harmonic transition-state theory on RPBE//rev-vdW-DF2 run on the reaction Mo(N(CH3)2)4* → Mo(CH3NCH2)(N(CH3)2)3* + H* on Mo(321) precovered with 5.4 Al per nm², 1.67 nm² cell (remark: may be too fast, as any rise to the separated fragments isn't counted) finished: log10 of the reaction probability per collision from the gas (300 °C) = -14.8
transition-state theory with Eckart tunneling on ωB97M-V//ωB97X-D3(BJ) run on the gas-phase ligand exchange Cu(dmap)2 + BCl3 → Cu(dmap)Cl + BCl2OCH(CH2N(CH3)2)(CH3), dmap: 1-dimethylamino-2-propoxide (remark: not checked against measurements; in ωB97M-V at 300 °C it's limited by collisions, so only an upper bound; overstated, as the saddle lies below the reactants) finished: log10 of the reaction probability per collision (100 °C, high-pressure limit) = 0.0, log10 of the reaction probability per collision (200 °C, high-pressure limit) = 0.0, log10 of the reaction probability per collision (300 °C, high-pressure limit) = 0.0, log10 of the reaction probability per collision (400 °C, high-pressure limit) = 0.0
LAK on r²SCAN geometries run on amorphous InGaZnO_x (In/Ga/Zn molar ratio 1/1/4), Zn atom (bonded to 4 O; to 5 O without the defect; 2.67 Å from the defect) at interstitial H (charge -1; as a hydroxyl; nearest metals Zn at 2.5 Å, Zn at 2.7 Å, Zn at 2.8 Å, Zn at 2.8 Å and Ga at 3.0 Å) (remark: such values missed their lab check; a learned potential made the glass; metals trap two of the electrons, and in HSE06 such forms are almost never as stable as charge +1) finished: quadrupole coupling C_Q of ⁶⁷Zn = -26.4 MHz
ωB97M-V/SMD//B3LYP-D4 run on third activated complex of the reaction in which H3PO4 splits the tin–oxygen bond of Sn(OH)3-OSn(OH)3 (a cluster mimicking SnO2) in aqueous solution, no further explicit waters, etchant at 1 mol/L, a path on which the metal first binds the new group; at this point: Sn-O breaks finished: Sn-O Wiberg bond order (bond to the leaving group) = 0.34, intrinsic atomic orbital charge on the central Sn = 1.98 e, intrinsic atomic orbital charge on the leaving O = -0.84 e
PBE0-D3(BJ)//ωB97X-D3(BJ) run on reaction in which gaseous WCl6 and Al(N(CH3)2)3 swap ligands to produce gaseous W(N(CH3)2)Cl5 and Al(N(CH3)2)2Cl (remark: not checked against measurements) finished: transition-state enthalpy at 298 K (relative to the separated reactants, singlet path, step 2 of 2) = -36.8 kJ/mol
TASK run on extra hydrogen atom in an interstitial position near the boundary between HfO2 (amorphous) and MoS2 (monolayer), 0.4 Å into the monolayer MoS2 from interface 2, bonded to 1 O at charge +1, bonded to 1 Hf at charge -1 (remark: one site in one model; one charge is only metastable; the same calculation in HSE06 missed its lab check) finished: transition level above valence band of monolayer MoS2 (+1/0) = 4.02 eV, transition level above valence band of monolayer MoS2 (+1/-1) = 2.81 eV
transition-state theory on HSE06-D3(BJ)//r²SCAN+rVV10 run on otherwise H-covered 3C-SiC(001)-2×1, reaction CH3* → CH2* + H* (decomposition of an adsorbed fragment; the group's H moves to a surface Si atom that is bonded to its site) at the two atoms of one dimer (Si-CH3 and bare Si), 1.52 nm² cell (remark: r2SCAN+rVV10 missed its lab check on barriers) finished: log10 of the rate constant of crossing the barrier in s⁻¹ (1100 °C) = 5.5, log10 of the rate constant of crossing the barrier in s⁻¹ (1350 °C) = 6.8, log10 of the rate constant of crossing the barrier in s⁻¹ (1600 °C) = 7.7
LAK on r²SCAN geometries run on non-crystalline In-Zn oxide of metal composition In:Zn = 1:1, In atom (bonded to 5 O; 3.80 Å from the defect) at an O vacancy with one H 3.4 Å away (charge -1; as H on metal; the missing O was bonded to 3 In and 1 Zn; the metals nearest to the vacant site are Zn at 1.6 Å, In at 1.9 Å, In at 1.9 Å, In at 2.8 Å and In at 3.4 Å) (remark: such values missed their lab check, which had only other elements; a learned potential made the glass; it may ionize in a larger cell; metals trap two of the electrons, and in HSE06 such forms are almost never as stable as charge +1) finished: quadrupole coupling C_Q of ¹¹⁵In = -190 MHz
DFT (r2SCAN) run on Ta at the Σ3 (111)[1-10] symmetric tilt grain boundary (coherent twin) in fcc Rh, substituting for Rh, 1.33 solute atoms per nm² finished: shortest Ta-Rh distance = 2.68 Å, Bader charge of the Ta solute = 1.62 e, expansion normal to the boundary, relative to the clean one = 0.02 Å
DFT (r2SCAN) run on Zn at the coincidence interface of W(001) with TiN(001), one solute atom per 0.80 nm², matched at 8:9 surface cells, rotated by 45°, TiN strained by -0.2% and -0.2% (remark: this method missed its lab check; an idealized interface, with no sites tried inside the TiN) finished: Rice-Wang change in the work of separation per solute atom (negative if embrittling) (solute on the W fracture surface) = -0.95 eV, change in the work of separation per area (solute on the W fracture surface) = -0.19 J/m²
r²SCAN+rVV10 run on ferroelectric o-phase (Pca21) Hf0.5Zr0.5O2 (001) layer between two grounded Ti-terminated TiN (111) contacts, 8 cation planes thick, ordered alloy, rock-salt TiN strained to fit the film, abrupt single-domain model, polarization counted from cubic fluorite, with Ru in place of the metal of the electrode's first plane at its top interface (remark: not checked against measurements) finished: difference between the polarities in the two interfaces' mean electron barrier (polarized up minus down) = 1.06 eV, energy difference between the polarities (polarized up minus down) = -1.22 J/m², voltage on the top electrode that makes both polarities equally stable (to first order) = 1.06 V
r²SCAN ΔSCF run on non-crystalline In-Ga oxide of metal composition In:Ga = 1:2, In atom (with a share of the trapped electrons; neighbours O at 2.20, 2.26, 2.35, 2.48 and 2.64 Å; nearest metal In at 3.08 Å; 2.53 Å from the defect) at interstitial H (charge -1; as a hydroxyl; nearest metals Ga at 2.3 Å, Ga at 2.5 Å, In at 2.5 Å, Ga at 2.9 Å and In at 3.0 Å) (remark: not checked against measurements; a learned potential made the glass; metals trap two of the electrons, and in HSE06 such forms are almost never as stable as charge +1; includes a lasting rearrangement of the glass; without the cell's charged background, about 0.2 eV higher per unit of positive charge) finished: core-level In 3d binding-energy shift (relative to its element's mean in the defect-free film) = -0.40 eV
r²SCAN on r²SCAN+rVV10 geometries run on pristine iridium (111) substrate, C atom (in CO; bonded to O, and to Ir of the surface) of the adsorbed product of the step Ni(CO)4 → Ni(CO)3* + CO*, coverage 0.98 per nm² (remark: the product may have lower forms) finished: Bader charge of C (ground state) = 1.00 e, Bader charge of C (with the core hole, counting its charge) = 0.31 e, adsorbate's gain of Bader electrons with the core hole (which overstates the charge transfer) = 1.13
PBE0-D3(BJ) on r²SCAN+rVV10 geometries run on La2Si2O7 glass, reaction La-O + HCl → La-Cl + H-O of one molecule with one La-O bond, lowest found in a search over such bonds (remark: the same calculation in r2SCAN+rVV10 missed its lab check on reaction energies; a learned potential made the glass; the search is unsure in glasses with a metal; the attacked bond doesn't fully break) finished: reaction energy (from the free gas and the empty glass, negative if favourable) = -1.93 eV
DFT (PBEsol) run on Ge(100)-(2×1), with one SH and one H on each dimer, and every SH on the same side of the row, band of the S-H stretch of weakly hydrogen-bonded SH bonded to Ge (one mode per cell) at the reacting site after the step S-H* + SiMe3(NMe2) → S-SiMe3* + HNMe2, 1.3 nm² cell (remark: the product may have lower forms) finished: harmonic wavenumber = 2324 cm-1
HSE06 on r²SCAN geometries run on amorphous InGaZnO_x (In/Ga/Zn molar ratio 3/1/1), O atom (bonded to 3 In and 1 Ga; 3.30 Å from the defect) at an O vacancy (charge +2; the missing O was bonded to 2 In and 1 Ga; nearest metals Ga at 2.1 Å, In at 2.2 Å, In at 2.3 Å, In at 3.1 Å and Zn at 3.4 Å) (remark: such values missed their lab check; a learned potential made the glass) finished: quadrupole coupling C_Q of ¹⁷O = 2.96 MHz
HSE06 (partly with r²SCAN force constants) + T-matrix and Boltzmann transport run on wurtzite beryllium monoxide, point defect La_Be, charge +1, no free-carrier scattering, 1e20 defects/cm³, averaged over directions (remark: the same calculation in r2SCAN missed its lab check on dopants that give free carriers; the defect's scattering is probably a little low) finished: reduction of the lattice thermal conductivity at 300 K = 69 %, added thermal resistivity at 300 K = 5.8 m K/kW
rev-vdW-DF2 run on bare rutile SnO2(110), ordered monolayer of the amine C4H11N (R-NH2 → RNH2*, R = butyl), 4.66 molecules per nm², 2 per cell (remark: this kind of calculation missed its lab check; sensitive to the slab's thickness; such changes were mostly too negative; not every molecule is bonded to the surface) finished: change in work function on coating (the step in the vacuum level, with no band bending) = -2.16 eV
HSE06 on r²SCAN geometries run on amorphous In-Ga oxide (In:Ga = 2:1), O atom (bonded to 3 In and 1 Ga; 3.55 Å from the defect) at an O vacancy (charge 0; the missing O was bonded to 2 In and 1 Ga; nearest metals Ga at 1.6 Å, In at 1.9 Å, In at 2.6 Å, Ga at 3.1 Å and In at 3.6 Å) (remark: such values missed their lab check; a learned potential made the glass) finished: quadrupole coupling C_Q of ¹⁷O = -2.19 MHz
HISS run on wurtzite GaN [P63mc], Ge on Ga's site next to a vacancy of N, net spin 1 μB at charge +1 and 0 μB at charge 0 (remark: such values missed their lab check) finished: relaxation energy (charge +1, from the geometry of charge 0) = 0.65 eV, Huang Rhys factor (charge +1, from the geometry of charge 0) = 18, effective phonon energy (charge +1, along the +1/0 configuration coordinate) = 30 meV, relaxation energy (charge 0, from the geometry of charge +1) = 0.65 eV, Huang Rhys factor (charge 0, from the geometry of charge +1) = 18, effective phonon energy (charge 0, along the +1/0 configuration coordinate) = 31 meV
hybrid DFT (HSE06) run on hafnium(IV) silicate (HfSiO4) [I41/amd], Al_Si-P_Si, in its lowest form at each charge (remark: not checked against measurements) finished: transition level above valence band (+1/0) = 0.42 eV, pressure coefficient of the transition level's height above the valence band (+1/0) = -4 meV/GPa, pressure coefficient of the transition level's depth below the conduction band (+1/0) = 29 meV/GPa
ωB97M-V/SMD//B3LYP-D4 run on the fifth transition state in the aqueous cleavage of the Si-Si bond of SiF3-Si(OH)3 (a cluster model of silicon) by F⁻, 3 further explicit waters, etchant at 1 mol/L, associative path; at this point: 2 H transfers finished: intrinsic atomic orbital charge on the central Si = 2.00 e, intrinsic atomic orbital charge on the leaving Si = 1.06 e
PW6B95-D3(BJ)//ωB97X-D3(BJ) run on ligand redistribution WH2F4(g) + SiH4(g) → WH3F3(g) + SiH3F(g) (remark: not checked against measurements; a structure keeps a stray imaginary mode) finished: activation enthalpy at 298 K (from separated reactants, singlet path) = 15.7 kJ/mol
HISS run on (V_O + F) complex near the SiO2/Si0.75Ge0.25(001) interface with Si0.75Ge0.25 coherently strained to Si, 0.3 Å into the Si0.75Ge0.25 from interface 1 (remark: one site in one model; a metastable level in HSE06; the same calculation in HSE06 missed its lab check) finished: transition level above valence band of Si0.75Ge0.25 (+1/0) = 0.95 eV, transition level above valence band of Si0.75Ge0.25 (0/-1) = 1.00 eV